Computed values

GaN(0001) with three F for every four top Ga atoms, ligand transfer F* + TiCl4 → Cl* + TiFCl3, which hands Cl to a top Ga atom (originally bonded to 3 N and 3 F), 1.40 nm^2 surface supercell | rev-vdW-DF2//r2SCAN+rVV10 (remark: not checked against measurements; the polar slab has an unscreened field) | ΔE_min of the bound states found relative to the separated reactants: -2.76 eV
ZnF2(110), ligand transfer F* + SiCl4 → Cl* + SiFCl3, which hands Cl to a top Zn atom (originally bonded to 5 F), 1.65 nm^2 surface supercell | ωB97M-V//r2SCAN+rVV10 (remark: not checked against measurements) | ΔE_min of the bound states found relative to the separated reactants: -1.60 eV | energy change from the most tightly bound state found to the separated products: 0.79 eV
α-AlF3 (11-20) surface, ligand transfer F* + B(CH3)3 → CH3* + BF(CH3)2, which hands CH3 to a top Al atom (originally bonded to 5 F), 1.39 nm^2 surface supercell | RPBE//r2SCAN+rVV10 (remark: not checked against measurements) | ΔE_min of the bound states found relative to the separated reactants: 0.13 eV | energy change from the most tightly bound state found to the separated products: 0.14 eV
fluorinated (-111) facet of m-ZrO2 carrying 18.0 F per square nanometre, ligand transfer F* + AlCl3 → Cl* + AlFCl2, which hands Cl to a top Zr atom (originally bonded to 5 F and 3 O), 1.33 nm^2 surface supercell | HSE06-D3(BJ)//r2SCAN+rVV10 (remark: not checked against measurements; the starting site has a lower form; the surface is metastable, as it has a lower form) | ΔE_min of the bound states found relative to the separated reactants: -1.85 eV | energy change from the most tightly bound state found to the separated products: 1.97 eV
HfF4(100) carrying one additional HfF4 formula unit, ligand transfer F* + Sn(acac)2 → acac* + SnF(acac), which hands acac to the added Hf atom (originally bonded to 6 F), 1.52 nm^2 surface supercell | ωB97M-V//r2SCAN+rVV10 (remark: not checked against measurements) | ΔE_min of the bound states found relative to the separated reactants: -3.17 eV | energy change from the most tightly bound state found to the separated products: 2.11 eV
non-crystalline HfOF2, ligand transfer F* + BCl3 → Cl* + BFCl2, which hands Cl to a top Hf atom (originally bonded to 6 F), 1.39 nm^2 surface supercell | r2SCAN+rVV10 (remark: not checked against measurements; one site of one small amorphous model) | ΔE_min of the bound states found relative to the separated reactants: -1.39 eV | energy change from the most tightly bound state found to the separated products: 1.05 eV
(100) crystal plane of beta-phase ZrF4, as a surface, ligand transfer F* + HBr → Br* + HF, which hands Br to a top Zr atom (originally bonded to 6 F), 1.54 nm^2 surface supercell | RPBE//r2SCAN+rVV10 (remark: not checked against measurements) | ΔE_min of the bound states found relative to the separated reactants: 0.27 eV | energy change from the most tightly bound state found to the separated products: 0.16 eV
fluorinated α-Al2O3(0001) with 10.2×10¹⁴ F/cm², ligand transfer F* + Al(CH3)3 → CH3* + AlF(CH3)2, which hands CH3 to a top Al atom (originally bonded to 2 O and 2 F), 1.37 nm^2 surface supercell | HSE06-D3(BJ)//r2SCAN+rVV10 (remark: not checked against measurements; the starting site has a lower form) | ΔE_min of the bound states found relative to the separated reactants: -2.43 eV | energy change from the most tightly bound state found to the separated products: 1.95 eV
non-crystalline AlOF, ligand transfer F* + In(CH3)3 → CH3* + InF(CH3)2, which hands CH3 to a top Al atom (originally bonded to 4 F and 2 O), 1.39 nm^2 surface supercell | RPBE//r2SCAN+rVV10 (remark: not checked against measurements; one site of one small amorphous model; the starting site has a lower form) | ΔE_min of the bound states found relative to the separated reactants: -1.01 eV | energy change from the most tightly bound state found to the separated products: 2.18 eV
fluorinated β-Ga2O3(010), with 11.6 F per nm², ligand transfer F* + SiHCl(CH3)2 → Cl* + SiHF(CH3)2, which hands Cl to a top Ga atom (originally bonded to 3 F and 2 O), 1.37 nm² cell | HSE06-D3(BJ)//r2SCAN+rVV10 (remark: not checked against measurements; the surface is metastable, as it has a lower form) | ΔE_min of the bound states found relative to the separated reactants: -1.83 eV
amorphous HfO2 with 6.7 F per nm², ligand transfer F* + Hhfac → hfac* + HF, which hands hfac to a top Hf atom (originally bonded to 5 F and 1 O), 1.19 nm² cell | HSE06-D3(BJ)//r2SCAN+rVV10 (remark: not checked against measurements; one patch of a glass that a learned potential made; the surface is metastable, as it has a lower form) | ΔE_min of the bound states found relative to the separated reactants: -1.56 eV | energy change from the most tightly bound state found to the separated products: 1.10 eV
bixbyite-structure In2O3(111) fluorinated to 3.4 F per nm², ligand transfer F* + HBr → Br* + HF, which hands Br to a top In atom (originally bonded to 3 O and 3 F), 1.78 nm^2 surface supercell | RPBE//r2SCAN+rVV10 (remark: not checked against measurements) | ΔE_min of the bound states found relative to the separated reactants: -1.09 eV | energy change from the most tightly bound state found to the separated products: 0.53 eV